Calculated properties

V_O near the a-Al2O3/a-InGa3Zn2O8 interface, 4.9 Å into the a-InGa3Zn2O8 from interface 1
functional: HSE
remark: one site in one model; shallow levels aren't counted; a lower structure may be missing
thermodynamically stable charge state with EF at the valence band maximum of amorphous InGa3Zn2O8: 2 e
equilibrium defect charge in the n-type limit, EF = EC of amorphous InGa3Zn2O8: 0.00 e

Mg replacing Ga, plus added H, near the interface of an amorphous HfO2 layer on amorphous InGa3Zn2O8, 2.9 Å into the a-InGa3Zn2O8 from interface 1
functional: TASK
remark: one site in one model; shallow levels aren't counted
thermodynamically stable charge state with EF at the valence band maximum of amorphous InGa3Zn2O8: 2 e
equilibrium defect charge in the n-type limit, EF = EC of amorphous InGa3Zn2O8: 0.00 e